DFT results

| Compound | Space group | Theory | Remark | Formation enthalpy [eV per atom] | experiment |
|---|---|---|---|---|---|
| MoWTeSe3 | Pm | r2SCAN+rVV10 | - | -0.55 | - |
| Ni2PtCu3 | P3m1 | HSE06 | - | -0.08 | - |
| AlGaIn3As5 | R3m | vdW-DF | doubtful: it includes the strain energy of another functional's geometry | -0.28 | - |
| YLa2C3O9F3 | Amm2 | SevenNet-0 (machine-learned potential) | - | -2.73 | - |
| CuAuCa | Imm2 | LDA | - | -0.45 | - |
| Cd2Rb2F4BrCl | I4mm | PBEsol+D3(BJ) | doubtful: it includes the strain energy of another functional's geometry | -2.10 | - |
| B5N2P2As | Imm2 | MACE-MPA-0 (machine-learned potential) | doubtful: it relaxed to a cell whose proportions differ from the given one's by over 8% | -0.26 | - |
| Ni3Al | I4/mmm | r2SCAN+rVV10 | - | -0.36 | Ni3Al (L1_2, Pm-3m): formation enthalpy -0.397 eV/atom |
| Ru5Ag2 | I4/mmm | MACE-MPA-0 (machine-learned potential) | - | 0.23 | - |
| Al8PAs3Sb4 | R3m | PET-MAD-S 1.6 (machine-learned potential) | - | -0.40 | - |
| BiCaBaH | P-6m2 | r2SCAN | - | -0.92 | - |
| GaCuHf4 | I422 | LDA | doubtful: it includes the strain energy of another functional's geometry | -0.25 | - |
| La6P4SeS | C2/m | BEEF-vdW | - | -1.83 | - |
| KB2NbO6 | R-3 | N12 | - | -2.54 | - |
| AlPtW6 | Pm-3 | HSE06 | - | -0.05 | - |
| ordered Ta1.25Nb0.75Pt | I4mm | HSE06 | - | -0.54 | - |
| CaMgGe3 | Pmn21 | PET-MAD-S 1.6 (machine-learned potential) | - | -0.25 | - |
| RuCaSr2S6 | I4/m | PBEsol | - | -1.25 | - |
| ordered Hg0.6Zn0.4Se | R3m | SevenNet-0 (machine-learned potential) | - | -0.39 | - |
| AlFeRh2 | P4/mmm | PBEsol | - | -0.54 | - |
| MgHg4Se4Te | Imm2 | r2SCAN | - | -0.44 | - |
| ordered HgSe0.5Te0.5 | I-42d | r2SCAN | - | -0.21 | - |
| Cd3BeSeTe3 | Amm2 | PBEsol | - | -0.39 | - |
| SnZnLi2Te4 | I-42m | PBEsol | - | -0.50 | - |
| wurtzite GaP | P6_3mc | LDA | - | -0.38 | GaP (cubic, F-43m): formation enthalpy -102 kJ/mol |
| GaCu2LaGe | I4mm | OFR2 | - | -0.56 | - |
| BiAlS2 | P2/c | HSE06 | doubtful: it includes the strain energy of another functional's geometry | -0.84 | - |
| ordered NbS0.75Se1.25 | P3m1 | rVV10 | - | -0.93 | - |
| SnInCuBa | R3m | rev-vdW-DF2 | - | -0.31 | - |
| HfScMg | P3m1 | PBEsol | - | 0.03 | - |
| ZrNiSi | C2/m | PBEsol | - | -0.89 | - |
| Ti2HgCl4 | C2/m | r2SCAN+D3(BJ) | - | -1.52 | - |